Computed values

Crystal; System; Method; Remark; Lowest segregation energy, referenced to a substitutional site in bulk CoSi2 (negative values favour segregation) [eV]
Ni replacing Co at the Σ11 (113)[1-10] STGB in fluorite-structure CoSi2; solute coverage of one atom per 0.94 nm²; DFT (PBEsol); not checked against measurements; 0.10